Relaxed structures from a DFT study of the fcc Rh(111) / Ti-terminated C49 TiSi2(010) junction

They can include metastable forms and reference structures, such as a clean host or a free molecule. Learned potentials proposed many of the starting structures, and made any amorphous part.

The stack (Rh60Si36Ti24), relaxed in r2SCAN under constraints:
120
Lattice="7.983 0 0 2.8836 9.4274 0 0 0 34" pbc="T T F"
Rh 2.638 1.631 6.5
Rh 5.299 1.631 6.5
Rh 7.96 1.631 6.5
Rh 1.363 3.987 6.5
Rh 4.024 3.987 6.5
Rh 6.685 3.987 6.5
Rh 2.75 6.344 6.5
Rh 5.411 6.344 6.5
Rh 8.072 6.344 6.5
Rh 4.136 8.701 6.5
Rh 6.797 8.701 6.5
Rh 9.458 8.701 6.5
Rh 1.301 0.833 8.692
Rh 3.962 0.833 8.692
Rh 6.623 0.833 8.692
Rh 2.687 3.19 8.692
Rh 5.348 3.19 8.692
Rh 8.009 3.19 8.692
Rh 4.074 5.547 8.692
Rh 6.735 5.547 8.692
Rh 9.396 5.547 8.692
Rh 2.799 7.904 8.692
Rh 5.46 7.904 8.692
Rh 8.121 7.904 8.692
Rh 2.733 4.738 10.838
Rh 9.436 7.107 10.835
Rh 2.631 0.035 10.851
Rh 5.287 0.041 10.854
Rh 7.961 0.047 10.859
Rh 1.357 2.393 10.868
Rh 4.022 2.391 10.853
Rh 6.689 2.406 10.868
Rh 8.058 4.746 10.873
Rh 5.402 4.753 10.873
Rh 4.128 7.109 10.86
Rh 6.777 7.104 10.86
Rh 2.69 1.585 13.04
Rh 5.371 1.632 13.029
Rh 4.041 3.952 13.033
Rh 2.757 6.289 12.968
Rh 8.088 6.31 13.046
Rh 6.799 8.645 13.042
Rh 9.513 8.667 12.994
Rh 8.014 1.616 13.089
Rh 1.41 3.95 13.079
Rh 6.728 3.956 13.103
Rh 5.435 6.318 13.091
Rh 4.179 8.674 13.065
Rh 4.06 0.771 15.175
Rh 4.028 5.499 15.19
Rh 2.821 7.82 15.168
Rh 8.16 7.928 15.175
Rh 1.347 0.789 15.314
Rh 6.748 5.508 15.349
Rh 9.39 5.539 15.321
Rh 6.697 0.781 15.35
Rh 2.756 3.096 15.354
Rh 8.027 3.135 15.433
Rh 5.367 3.198 15.354
Rh 5.5 7.877 15.661
Si 2.454 6.369 17.32
Ti 7.839 6.991 17.335
Ti 3.148 8.766 17.334
Ti 3.181 0.82 17.353
Ti 6.43 2.347 17.432
Ti 1.653 4.006 17.413
Ti 4.919 5.544 17.357
Si 8.533 9.4 17.377
Si 0.854 1.69 17.598
Si 4.042 3.18 17.566
Si 7.227 4.664 17.703
Si 5.495 7.892 18.01
Si 9.486 7.876 19.163
Si 4.861 1.56 19.27
Si 3.231 4.794 19.26
Si 1.719 0.093 19.442
Si 8.048 3.157 19.437
Si 6.371 6.269 19.464
Ti 7.291 0.804 20.033
Ti 2.486 2.421 20.04
Ti 5.617 3.929 20.043
Ti 8.78 5.53 20.03
Ti 3.933 7.118 20.053
Ti 7.052 8.66 20.051
Si 5.742 0.025 22.032
Si 3.325 0.822 22.006
Si 0.903 1.606 22.041
Si 6.463 2.38 22.007
Si 4.05 3.173 22.037
Si 1.636 3.964 22.007
Si 7.194 4.738 22.043
Si 4.771 5.525 22.008
Si 2.355 6.32 22.031
Si 7.922 7.095 22.004
Si 3.059 8.677 22.005
Si 5.49 7.888 22.052
Ti 1.757 0.03 24.028
Ti 4.899 1.601 24.028
Ti 8.04 3.173 24.028
Ti 3.199 4.744 24.028
Ti 6.341 6.315 24.028
Ti 9.482 7.886 24.028
Si 7.32 0.816 24.64
Si 2.478 2.387 24.64
Si 5.62 3.958 24.64
Si 8.761 5.529 24.64
Si 3.92 7.101 24.64
Si 7.062 8.672 24.64
Si 3.328 0.816 26.211
Si 6.47 2.387 26.211
Si 1.628 3.958 26.211
Si 4.77 5.529 26.211
Si 7.911 7.101 26.211
Si 3.07 8.672 26.211
Ti 5.749 0.03 26.823
Ti 0.907 1.601 26.823
Ti 4.049 3.173 26.823
Ti 7.191 4.744 26.823
Ti 2.349 6.315 26.823
Ti 5.491 7.886 26.823

The stack (Rh60Si36Ti24), relaxed in r2SCAN under constraints:
120
Lattice="7.983 0 0 2.8836 9.4274 0 0 0 34" pbc="T T F"
Rh 2.638 1.631 6.5
Rh 5.299 1.631 6.5
Rh 7.96 1.631 6.5
Rh 1.363 3.987 6.5
Rh 4.024 3.987 6.5
Rh 6.685 3.987 6.5
Rh 2.75 6.344 6.5
Rh 5.411 6.344 6.5
Rh 8.072 6.344 6.5
Rh 4.136 8.701 6.5
Rh 6.797 8.701 6.5
Rh 9.458 8.701 6.5
Rh 1.301 0.833 8.692
Rh 3.962 0.833 8.692
Rh 6.623 0.833 8.692
Rh 2.687 3.19 8.692
Rh 5.348 3.19 8.692
Rh 8.009 3.19 8.692
Rh 4.074 5.547 8.692
Rh 6.735 5.547 8.692
Rh 9.396 5.547 8.692
Rh 2.799 7.904 8.692
Rh 5.46 7.904 8.692
Rh 8.121 7.904 8.692
Rh 2.624 0.037 10.84
Rh 6.777 7.105 10.832
Rh 9.449 7.109 10.847
Rh 5.302 0.049 10.851
Rh 7.957 0.042 10.862
Rh 1.351 2.384 10.86
Rh 4.015 2.4 10.858
Rh 6.671 2.391 10.874
Rh 8.052 4.737 10.856
Rh 2.73 4.752 10.857
Rh 5.397 4.752 10.858
Rh 4.129 7.116 10.864
Rh 2.691 1.608 13.034
Rh 1.346 3.915 13.031
Rh 4.04 3.958 13.038
Rh 2.81 6.331 13.041
Rh 8.085 6.296 12.985
Rh 6.87 8.688 12.964
Rh 9.508 8.677 13.043
Rh 5.327 1.608 13.091
Rh 7.992 1.592 13.109
Rh 6.698 3.937 13.089
Rh 5.424 6.314 13.062
Rh 4.18 8.656 13.082
Rh 2.702 0.04 15.19
Rh 2.668 4.773 15.179
Rh 9.438 7.046 15.176
Rh 6.794 7.145 15.169
Rh 5.326 0.004 15.333
Rh 7.969 0.031 15.347
Rh 5.377 4.752 15.315
Rh 1.365 2.34 15.385
Rh 3.968 2.448 15.376
Rh 8.011 4.763 15.36
Rh 6.684 2.401 15.484
Rh 4.117 7.095 15.68
Ti 6.454 6.202 17.337
Ti 9.756 8 17.336
Si 7.149 8.595 17.312
Ti 1.808 0.007 17.357
Ti 5.05 1.531 17.423
Ti 8.301 3.228 17.45
Ti 3.549 4.723 17.357
Si 9.073 5.596 17.357
Si 7.478 0.914 17.64
Si 2.68 2.37 17.611
Si 5.881 3.842 17.566
Si 4.113 7.085 18.022
Si 8.108 7.101 19.158
Si 3.493 0.745 19.278
Si 1.872 4.006 19.292
Si 6.665 2.391 19.422
Si 5.01 5.449 19.44
Si 3.236 8.724 19.452
Ti 5.93 0.022 20.033
Ti 1.113 1.627 20.049
Ti 4.242 3.125 20.045
Ti 7.419 4.746 20.04
Ti 2.562 6.327 20.059
Ti 5.674 7.854 20.061
Si 1.955 0.027 22.012
Si 7.517 0.815 22.046
Si 5.093 1.586 22.013
Si 2.679 2.378 22.044
Si 8.248 3.173 22.013
Si 5.825 3.944 22.046
Si 3.404 4.73 22.011
Si 8.97 5.528 22.038
Si 6.552 6.3 22.01
Si 9.672 7.886 22.009
Si 7.255 8.658 22.036
Si 4.121 7.092 22.059
Ti 3.529 0.808 24.034
Ti 6.67 2.379 24.034
Ti 1.829 3.95 24.034
Ti 4.971 5.521 24.034
Ti 8.112 7.093 24.034
Ti 3.271 8.664 24.034
Si 5.95 0.022 24.646
Si 1.108 1.593 24.646
Si 4.25 3.165 24.646
Si 7.391 4.736 24.646
Si 2.55 6.307 24.646
Si 5.691 7.878 24.646
Si 1.958 0.022 26.218
Si 5.1 1.593 26.218
Si 8.241 3.165 26.218
Si 3.4 4.736 26.218
Si 6.541 6.307 26.218
Si 9.683 7.878 26.218
Ti 7.52 0.808 26.83
Ti 2.679 2.379 26.83
Ti 5.821 3.95 26.83
Ti 8.962 5.521 26.83
Ti 4.121 7.093 26.83
Ti 7.262 8.664 26.83

The stack (Rh60Si36Ti24), relaxed in r2SCAN under constraints:
120
Lattice="7.983 0 0 2.8836 9.4274 0 0 0 34" pbc="T T F"
Rh 2.638 1.631 6.5
Rh 5.299 1.631 6.5
Rh 7.96 1.631 6.5
Rh 1.363 3.987 6.5
Rh 4.024 3.987 6.5
Rh 6.685 3.987 6.5
Rh 2.75 6.344 6.5
Rh 5.411 6.344 6.5
Rh 8.072 6.344 6.5
Rh 4.136 8.701 6.5
Rh 6.797 8.701 6.5
Rh 9.458 8.701 6.5
Rh 1.301 0.833 8.692
Rh 3.962 0.833 8.692
Rh 6.623 0.833 8.692
Rh 2.687 3.19 8.692
Rh 5.348 3.19 8.692
Rh 8.009 3.19 8.692
Rh 4.074 5.547 8.692
Rh 6.735 5.547 8.692
Rh 9.396 5.547 8.692
Rh 2.799 7.904 8.692
Rh 5.46 7.904 8.692
Rh 8.121 7.904 8.692
Rh 2.621 0.033 10.835
Rh 6.791 7.1 10.842
Rh 5.291 0.044 10.873
Rh 7.945 0.04 10.867
Rh 1.344 2.394 10.851
Rh 4.022 2.393 10.866
Rh 6.668 2.388 10.866
Rh 5.405 4.744 10.856
Rh 8.061 4.747 10.857
Rh 2.751 4.757 10.859
Rh 4.129 7.107 10.862
Rh 9.458 7.119 10.861
Rh 2.67 1.572 12.993
Rh 6.695 3.926 13.047
Rh 1.427 3.966 13.016
Rh 5.464 6.304 13.038
Rh 8.131 6.336 13.02
Rh 6.806 8.662 13.003
Rh 5.336 1.605 13.14
Rh 7.962 1.59 13.074
Rh 4.068 3.95 13.069
Rh 2.795 6.316 13.061
Rh 4.175 8.675 13.055
Rh 9.491 8.683 13.089
Rh 3.946 0.753 15.234
Rh 2.712 3.122 15.21
Rh 8.04 3.192 15.185
Rh 6.828 5.484 15.188
Rh 8.11 7.855 15.221
Rh 1.316 0.85 15.263
Rh 4.096 5.508 15.275
Rh 2.834 7.831 15.294
Rh 9.438 5.511 15.403
Rh 5.492 7.837 15.366
Rh 6.643 0.739 15.619
Rh 5.389 3.207 15.67
Si 2.133 1.909 17.346
Ti 5.884 5.813 17.337
Ti 4.646 1.205 17.435
Ti 7.576 2.62 17.408
Ti 2.926 4.26 17.368
Si 3.514 6.642 17.4
Ti 9.138 7.492 17.359
Si 6.675 8.243 17.422
Ti 4.179 8.997 17.389
Si 8.376 5.044 17.503
Si 6.933 0.351 18.035
Si 5.274 3.498 18.049
Si 2.954 0.365 19.237
Si 1.268 3.464 19.225
Si 7.523 6.649 19.218
Si 4.35 5.151 19.422
Si 2.728 8.12 19.432
Si 6.105 1.927 19.599
Ti 0.546 1.119 20.08
Ti 3.673 2.722 20.084
Ti 6.824 4.308 20.077
Ti 1.933 5.821 20.055
Ti 5.146 7.448 20.062
Ti 8.259 8.973 20.086
Si 4.52 1.136 22.048
Si 7.675 2.709 22.044
Si 2.816 4.281 22.034
Si 5.969 5.859 22.034
Si 9.103 7.414 22.035
Si 4.275 8.991 22.038
Si 6.949 0.342 22.085
Si 2.106 1.922 22.067
Si 5.243 3.504 22.083
Si 8.387 5.064 22.066
Si 3.543 6.636 22.067
Si 6.687 8.209 22.068
Ti 2.954 0.351 24.06
Ti 6.095 1.922 24.06
Ti 1.254 3.494 24.06
Ti 4.396 5.065 24.06
Ti 7.537 6.636 24.06
Ti 2.696 8.207 24.06
Si 0.533 1.137 24.672
Si 3.675 2.708 24.672
Si 6.816 4.279 24.672
Si 1.975 5.851 24.672
Si 5.116 7.422 24.672
Si 8.258 8.993 24.672
Si 4.525 1.137 26.244
Si 7.666 2.708 26.244
Si 2.825 4.279 26.244
Si 5.966 5.851 26.244
Si 9.108 7.422 26.244
Si 4.266 8.993 26.244
Ti 6.945 0.351 26.855
Ti 2.104 1.922 26.855
Ti 5.245 3.494 26.855
Ti 8.387 5.065 26.855
Ti 3.546 6.636 26.855
Ti 6.687 8.207 26.855

The stack (Rh58Si36Ti24), relaxed in r2SCAN under constraints:
118
Lattice="7.983 0 0 2.8836 9.4274 0 0 0 34" pbc="T T F"
Rh 2.638 1.631 6.5
Rh 5.299 1.631 6.5
Rh 7.96 1.631 6.5
Rh 1.363 3.987 6.5
Rh 4.024 3.987 6.5
Rh 6.685 3.987 6.5
Rh 2.75 6.344 6.5
Rh 5.411 6.344 6.5
Rh 8.072 6.344 6.5
Rh 4.136 8.701 6.5
Rh 6.797 8.701 6.5
Rh 9.458 8.701 6.5
Rh 1.301 0.833 8.692
Rh 3.962 0.833 8.692
Rh 6.623 0.833 8.692
Rh 2.687 3.19 8.692
Rh 5.348 3.19 8.692
Rh 8.009 3.19 8.692
Rh 4.074 5.547 8.692
Rh 6.735 5.547 8.692
Rh 9.396 5.547 8.692
Rh 2.799 7.904 8.692
Rh 5.46 7.904 8.692
Rh 8.121 7.904 8.692
Rh 2.631 0.043 10.826
Rh 5.31 0.047 10.848
Rh 7.948 0.014 10.846
Rh 4.018 2.391 10.846
Rh 2.721 4.748 10.844
Rh 1.342 2.408 10.856
Rh 6.675 2.401 10.856
Rh 5.402 4.757 10.891
Rh 8.058 4.763 10.892
Rh 4.135 7.093 10.853
Rh 6.784 7.115 10.872
Rh 9.434 7.102 10.859
Rh 7.983 1.533 12.981
Rh 2.666 1.639 12.991
Rh 4.034 3.941 12.991
Rh 2.799 6.339 12.983
Rh 4.187 8.66 12.99
Rh 6.841 8.752 12.964
Rh 5.332 1.618 13.093
Rh 6.739 3.945 13.1
Rh 8.076 6.326 13.089
Rh 9.486 8.683 13.092
Rh 1.373 3.965 13.184
Rh 5.458 6.328 13.211
Rh 1.901 0.476 15.167
Rh 5.32 3.224 15.249
Rh 3.422 5.169 15.171
Rh 9.445 7.089 15.249
Rh 8.082 2.533 15.273
Rh 6.656 7.9 15.293
Rh 5.949 0.465 15.504
Rh 2.733 2.804 15.46
Rh 7.354 5.193 15.504
Rh 4.045 7.55 15.487
Ti 3.784 0.967 16.822
Ti 1.55 4.609 16.826
Ti 5.213 5.735 16.851
Ti 2.982 9.361 16.852
Ti 6.661 2.818 17.228
Ti 8.092 7.525 17.217
Si 1.3 2.116 17.322
Si 4.073 3.503 17.339
Si 2.69 6.833 17.346
Si 5.47 8.221 17.362
Si 5.93 0.457 17.882
Si 7.379 5.171 17.878
Si 3.384 5.167 18.944
Si 1.94 0.461 18.961
Si 5.001 2.104 19.17
Si 8.306 3.525 19.172
Si 6.453 6.813 19.183
Si 9.746 8.235 19.17
Ti 7.507 1.226 19.842
Ti 2.663 2.815 19.798
Ti 5.802 4.402 19.844
Ti 8.953 5.936 19.844
Ti 4.106 7.525 19.8
Ti 7.239 9.115 19.841
Si 5.933 0.456 21.834
Si 3.509 1.24 21.795
Si 1.099 2.023 21.82
Si 6.655 2.813 21.799
Si 4.227 3.603 21.819
Si 1.817 4.386 21.795
Si 7.376 5.169 21.836
Si 4.95 5.952 21.795
Si 2.541 6.735 21.819
Si 8.096 7.526 21.799
Si 5.668 8.316 21.82
Si 3.258 9.099 21.794
Ti 1.942 0.456 23.809
Ti 5.084 2.027 23.809
Ti 8.225 3.598 23.809
Ti 3.384 5.169 23.809
Ti 6.526 6.74 23.809
Ti 9.667 8.312 23.809
Si 7.504 1.241 24.421
Si 2.663 2.812 24.421
Si 5.805 4.384 24.421
Si 8.946 5.955 24.421
Si 4.105 7.526 24.421
Si 7.246 9.097 24.421
Si 3.513 1.241 25.993
Si 6.655 2.812 25.993
Si 1.813 4.384 25.993
Si 4.955 5.955 25.993
Si 8.096 7.526 25.993
Si 3.255 9.097 25.993
Ti 5.934 0.456 26.604
Ti 1.092 2.027 26.604
Ti 4.234 3.598 26.604
Ti 7.375 5.169 26.604
Ti 2.534 6.74 26.604
Ti 5.676 8.312 26.604

The stack (Rh59Si36Ti24), relaxed in r2SCAN under constraints:
119
Lattice="7.983 0 0 2.8836 9.4274 0 0 0 34" pbc="T T F"
Rh 2.638 1.631 6.5
Rh 5.299 1.631 6.5
Rh 7.96 1.631 6.5
Rh 1.363 3.987 6.5
Rh 4.024 3.987 6.5
Rh 6.685 3.987 6.5
Rh 2.75 6.344 6.5
Rh 5.411 6.344 6.5
Rh 8.072 6.344 6.5
Rh 4.136 8.701 6.5
Rh 6.797 8.701 6.5
Rh 9.458 8.701 6.5
Rh 1.301 0.833 8.692
Rh 3.962 0.833 8.692
Rh 6.623 0.833 8.692
Rh 2.687 3.19 8.692
Rh 5.348 3.19 8.692
Rh 8.009 3.19 8.692
Rh 4.074 5.547 8.692
Rh 6.735 5.547 8.692
Rh 9.396 5.547 8.692
Rh 2.799 7.904 8.692
Rh 5.46 7.904 8.692
Rh 8.121 7.904 8.692
Rh 7.954 0.043 10.847
Rh 6.667 2.399 10.837
Rh 5.386 4.749 10.843
Rh 6.802 7.111 10.845
Rh 9.465 7.103 10.841
Rh 2.639 0.05 10.86
Rh 5.295 0.04 10.861
Rh 1.348 2.405 10.888
Rh 4.009 2.397 10.871
Rh 2.73 4.735 10.878
Rh 8.065 4.749 10.864
Rh 4.125 7.112 10.853
Rh 7.947 1.629 13.028
Rh 6.687 3.954 12.989
Rh 2.772 6.253 13.047
Rh 5.469 6.335 12.987
Rh 8.147 6.313 13.026
Rh 9.524 8.648 13.027
Rh 4.189 8.718 13.028
Rh 6.845 8.664 13.042
Rh 2.676 1.619 13.083
Rh 5.333 1.612 13.077
Rh 4.043 3.918 13.094
Rh 1.385 3.945 13.232
Rh 6.793 5.558 15.109
Rh 3.979 0.719 15.231
Rh 1.254 0.872 15.233
Rh 4.203 5.476 15.158
Rh 2.931 7.79 15.186
Rh 6.625 0.658 15.328
Rh 7.549 3.057 15.323
Rh 8.144 7.841 15.268
Rh 5.495 7.883 15.388
Rh 2.923 3.094 15.618
Rh 9.481 5.53 15.564
Si 6.161 4.374 17.047
Ti 5.309 2.077 17.065
Ti 8.766 3.551 17.233
Ti 2.348 0.481 17.309
Ti 6.983 6.716 17.338
Ti 9.981 8.16 17.306
Si 7.819 1.188 17.372
Ti 3.642 5.07 17.37
Si 7.641 9.1 17.394
Si 4.487 7.471 17.533
Si 3.054 2.774 17.985
Si 9.299 5.87 17.965
Si 6.995 2.78 19.072
Si 5.352 5.847 19.162
Si 3.61 9.063 19.171
Si 3.958 1.121 19.328
Si 8.433 7.546 19.372
Si 2.173 4.325 19.518
Ti 6.337 0.436 19.971
Ti 1.454 1.95 19.992
Ti 4.614 3.521 20.017
Ti 7.73 5.103 19.993
Ti 2.913 6.707 20
Ti 6.015 8.236 19.972
Si 2.313 0.392 21.95
Si 7.874 1.185 21.982
Si 5.467 1.968 21.955
Si 3.04 2.748 22.002
Si 8.587 3.535 21.959
Si 6.176 4.325 21.987
Si 3.759 5.118 21.967
Si 9.31 5.903 22.002
Si 6.886 6.685 21.952
Si 4.478 7.469 21.984
Si 10.043 8.259 21.955
Si 7.62 9.041 21.984
Ti 3.884 1.184 23.977
Ti 7.026 2.755 23.977
Ti 2.184 4.326 23.977
Ti 5.326 5.897 23.977
Ti 8.468 7.469 23.977
Ti 3.626 9.04 23.977
Si 6.305 0.398 24.589
Si 1.464 1.969 24.589
Si 4.605 3.541 24.589
Si 7.747 5.112 24.589
Si 2.905 6.683 24.589
Si 6.047 8.254 24.589
Si 2.313 0.398 26.161
Si 5.455 1.969 26.161
Si 8.597 3.541 26.161
Si 3.755 5.112 26.161
Si 6.897 6.683 26.161
Si 10.038 8.254 26.161
Ti 7.876 1.184 26.772
Ti 3.034 2.755 26.772
Ti 6.176 4.326 26.772
Ti 9.318 5.897 26.772
Ti 4.476 7.469 26.772
Ti 7.618 9.04 26.772

The stack (Rh60Si36Ti24, net moment 3.2 μB), relaxed in r2SCAN under constraints:
120
Lattice="7.983 0 0 2.8836 9.4274 0 0 0 34" pbc="T T F"
Rh 2.638 1.631 6.5
Rh 5.299 1.631 6.5
Rh 7.96 1.631 6.5
Rh 1.363 3.987 6.5
Rh 4.024 3.987 6.5
Rh 6.685 3.987 6.5
Rh 2.75 6.344 6.5
Rh 5.411 6.344 6.5
Rh 8.072 6.344 6.5
Rh 4.136 8.701 6.5
Rh 6.797 8.701 6.5
Rh 9.458 8.701 6.5
Rh 1.301 0.833 8.692
Rh 3.962 0.833 8.692
Rh 6.623 0.833 8.692
Rh 2.687 3.19 8.692
Rh 5.348 3.19 8.692
Rh 8.009 3.19 8.692
Rh 4.074 5.547 8.692
Rh 6.735 5.547 8.692
Rh 9.396 5.547 8.692
Rh 2.799 7.904 8.692
Rh 5.46 7.904 8.692
Rh 8.121 7.904 8.692
Rh 2.62 0.033 10.837
Rh 6.791 7.101 10.845
Rh 5.291 0.045 10.876
Rh 7.945 0.04 10.87
Rh 1.344 2.394 10.854
Rh 4.022 2.394 10.87
Rh 6.667 2.388 10.869
Rh 5.405 4.744 10.858
Rh 8.061 4.748 10.86
Rh 2.752 4.758 10.862
Rh 4.129 7.108 10.865
Rh 9.458 7.12 10.864
Rh 2.67 1.573 12.994
Rh 6.695 3.928 13.047
Rh 1.428 3.967 13.016
Rh 5.464 6.306 13.038
Rh 8.132 6.337 13.02
Rh 6.806 8.663 13.003
Rh 5.336 1.607 13.143
Rh 7.963 1.591 13.074
Rh 4.069 3.95 13.069
Rh 2.797 6.317 13.06
Rh 4.176 8.676 13.056
Rh 9.49 8.685 13.089
Rh 3.944 0.752 15.234
Rh 2.712 3.122 15.21
Rh 8.04 3.194 15.185
Rh 6.829 5.485 15.188
Rh 8.11 7.855 15.221
Rh 1.315 0.851 15.265
Rh 4.098 5.508 15.272
Rh 2.834 7.833 15.292
Rh 9.44 5.513 15.398
Rh 5.493 7.837 15.369
Rh 6.642 0.739 15.618
Rh 5.389 3.208 15.67
Si 2.133 1.91 17.348
Ti 5.882 5.814 17.337
Ti 4.644 1.205 17.434
Ti 7.575 2.618 17.406
Ti 2.924 4.262 17.366
Si 3.512 6.644 17.386
Ti 9.136 7.491 17.357
Si 6.674 8.242 17.43
Ti 4.182 8.998 17.389
Si 8.371 5.043 17.491
Si 6.933 0.349 18.034
Si 5.272 3.498 18.049
Si 2.955 0.367 19.239
Si 1.265 3.466 19.222
Si 7.523 6.646 19.217
Si 4.347 5.155 19.417
Si 2.73 8.117 19.426
Si 6.104 1.927 19.594
Ti 0.545 1.119 20.082
Ti 3.673 2.724 20.088
Ti 6.821 4.308 20.081
Ti 1.932 5.821 20.061
Ti 5.147 7.449 20.067
Ti 8.26 8.973 20.089
Si 4.519 1.136 22.047
Si 7.675 2.709 22.043
Si 2.815 4.281 22.034
Si 5.968 5.86 22.034
Si 9.103 7.414 22.034
Si 4.275 8.991 22.037
Si 6.95 0.342 22.08
Si 2.105 1.923 22.061
Si 5.242 3.504 22.078
Si 8.387 5.064 22.061
Si 3.543 6.636 22.062
Si 6.687 8.209 22.063
Ti 2.954 0.351 24.06
Ti 6.095 1.922 24.06
Ti 1.254 3.494 24.06
Ti 4.396 5.065 24.06
Ti 7.537 6.636 24.06
Ti 2.696 8.207 24.06
Si 0.533 1.137 24.672
Si 3.675 2.708 24.672
Si 6.816 4.279 24.672
Si 1.975 5.851 24.672
Si 5.116 7.422 24.672
Si 8.258 8.993 24.672
Si 4.525 1.137 26.244
Si 7.666 2.708 26.244
Si 2.825 4.279 26.244
Si 5.966 5.851 26.244
Si 9.108 7.422 26.244
Si 4.266 8.993 26.244
Ti 6.945 0.351 26.855
Ti 2.104 1.922 26.855
Ti 5.245 3.494 26.855
Ti 8.387 5.065 26.855
Ti 3.546 6.636 26.855
Ti 6.687 8.207 26.855

The stack (Rh60Si36Ti24, net moment 3.2 μB), relaxed in r2SCAN under constraints:
120
Lattice="7.983 0 0 2.8836 9.4274 0 0 0 34" pbc="T T F"
Rh 2.638 1.631 6.5
Rh 5.299 1.631 6.5
Rh 7.96 1.631 6.5
Rh 1.363 3.987 6.5
Rh 4.024 3.987 6.5
Rh 6.685 3.987 6.5
Rh 2.75 6.344 6.5
Rh 5.411 6.344 6.5
Rh 8.072 6.344 6.5
Rh 4.136 8.701 6.5
Rh 6.797 8.701 6.5
Rh 9.458 8.701 6.5
Rh 1.301 0.833 8.692
Rh 3.962 0.833 8.692
Rh 6.623 0.833 8.692
Rh 2.687 3.19 8.692
Rh 5.348 3.19 8.692
Rh 8.009 3.19 8.692
Rh 4.074 5.547 8.692
Rh 6.735 5.547 8.692
Rh 9.396 5.547 8.692
Rh 2.799 7.904 8.692
Rh 5.46 7.904 8.692
Rh 8.121 7.904 8.692
Rh 2.732 4.737 10.841
Rh 9.435 7.106 10.839
Rh 2.631 0.034 10.853
Rh 5.287 0.041 10.858
Rh 7.961 0.046 10.861
Rh 1.358 2.392 10.87
Rh 4.023 2.39 10.856
Rh 6.69 2.405 10.871
Rh 8.057 4.745 10.877
Rh 5.401 4.752 10.877
Rh 4.127 7.107 10.863
Rh 6.775 7.103 10.863
Rh 2.692 1.583 13.039
Rh 5.372 1.63 13.03
Rh 4.04 3.949 13.036
Rh 2.757 6.286 12.97
Rh 8.087 6.307 13.047
Rh 6.8 8.642 13.044
Rh 9.514 8.666 12.995
Rh 8.015 1.613 13.086
Rh 1.409 3.946 13.08
Rh 6.727 3.955 13.105
Rh 5.436 6.316 13.095
Rh 4.179 8.669 13.06
Rh 4.065 0.766 15.178
Rh 4.027 5.494 15.195
Rh 2.824 7.818 15.168
Rh 8.161 7.924 15.177
Rh 1.352 0.781 15.298
Rh 9.387 5.533 15.317
Rh 6.7 0.776 15.351
Rh 2.758 3.09 15.361
Rh 8.031 3.13 15.433
Rh 5.369 3.194 15.351
Rh 6.748 5.503 15.356
Rh 5.502 7.874 15.665
Si 2.46 6.38 17.297
Ti 7.838 6.992 17.335
Ti 3.146 8.777 17.336
Ti 3.177 0.829 17.352
Ti 6.423 2.354 17.431
Ti 1.654 4.021 17.416
Ti 4.92 5.548 17.361
Si 8.528 9.404 17.374
Si 0.846 1.709 17.537
Si 4.038 3.187 17.578
Si 7.225 4.67 17.727
Si 5.493 7.899 18.014
Si 9.485 7.876 19.159
Si 4.86 1.56 19.27
Si 3.23 4.804 19.263
Si 1.713 0.109 19.43
Si 8.054 3.147 19.426
Si 6.369 6.274 19.467
Ti 7.287 0.805 20.04
Ti 2.49 2.427 20.047
Ti 5.619 3.931 20.047
Ti 8.776 5.53 20.036
Ti 3.935 7.126 20.058
Ti 7.049 8.664 20.055
Si 5.742 0.025 22.028
Si 3.324 0.824 22.006
Si 0.903 1.607 22.036
Si 6.463 2.38 22.007
Si 4.05 3.175 22.034
Si 1.635 3.966 22.008
Si 7.195 4.738 22.038
Si 4.772 5.527 22.007
Si 2.354 6.322 22.026
Si 7.921 7.097 22.004
Si 5.489 7.89 22.049
Si 3.058 8.679 22.004
Ti 1.757 0.03 24.028
Ti 4.899 1.601 24.028
Ti 8.04 3.173 24.028
Ti 3.199 4.744 24.028
Ti 6.341 6.315 24.028
Ti 9.482 7.886 24.028
Si 7.32 0.816 24.64
Si 2.478 2.387 24.64
Si 5.62 3.958 24.64
Si 8.761 5.529 24.64
Si 3.92 7.101 24.64
Si 7.062 8.672 24.64
Si 3.328 0.816 26.211
Si 6.47 2.387 26.211
Si 1.628 3.958 26.211
Si 4.77 5.529 26.211
Si 7.911 7.101 26.211
Si 3.07 8.672 26.211
Ti 5.749 0.03 26.823
Ti 0.907 1.601 26.823
Ti 4.049 3.173 26.823
Ti 7.191 4.744 26.823
Ti 2.349 6.315 26.823
Ti 5.491 7.886 26.823

One of the parted halves (Rh60), relaxed in r2SCAN with the first 24 atoms held:
60
Lattice="7.983 0 0 2.8836 9.4274 0 0 0 34" pbc="T T F"
Rh 2.638 1.631 6.5
Rh 5.299 1.631 6.5
Rh 7.96 1.631 6.5
Rh 1.363 3.987 6.5
Rh 4.024 3.987 6.5
Rh 6.685 3.987 6.5
Rh 2.75 6.344 6.5
Rh 5.411 6.344 6.5
Rh 8.072 6.344 6.5
Rh 4.136 8.701 6.5
Rh 6.797 8.701 6.5
Rh 9.458 8.701 6.5
Rh 1.301 0.833 8.692
Rh 3.962 0.833 8.692
Rh 6.623 0.833 8.692
Rh 2.687 3.19 8.692
Rh 5.348 3.19 8.692
Rh 8.009 3.19 8.692
Rh 4.074 5.547 8.692
Rh 6.735 5.547 8.692
Rh 9.396 5.547 8.692
Rh 2.799 7.904 8.692
Rh 5.46 7.904 8.692
Rh 8.121 7.904 8.692
Rh 2.626 0.037 10.874
Rh 5.287 0.037 10.875
Rh 7.948 0.036 10.874
Rh 1.351 2.394 10.875
Rh 4.012 2.394 10.874
Rh 6.672 2.393 10.875
Rh 8.059 4.75 10.875
Rh 2.737 4.75 10.875
Rh 5.398 4.751 10.875
Rh 4.123 7.107 10.874
Rh 6.784 7.107 10.875
Rh 9.445 7.107 10.875
Rh 2.675 1.597 13.063
Rh 5.336 1.597 13.062
Rh 7.997 1.597 13.063
Rh 1.4 3.954 13.062
Rh 4.061 3.954 13.063
Rh 6.722 3.954 13.062
Rh 2.786 6.311 13.062
Rh 5.447 6.311 13.063
Rh 8.109 6.311 13.063
Rh 4.173 8.668 13.061
Rh 6.833 8.668 13.063
Rh 9.495 8.667 13.063
Rh 1.338 0.797 15.211
Rh 4 0.797 15.212
Rh 6.661 0.797 15.212
Rh 2.725 3.154 15.211
Rh 5.386 3.154 15.212
Rh 8.047 3.154 15.212
Rh 4.112 5.512 15.212
Rh 6.772 5.511 15.213
Rh 9.432 5.51 15.212
Rh 2.835 7.868 15.212
Rh 5.496 7.866 15.212
Rh 8.159 7.868 15.212
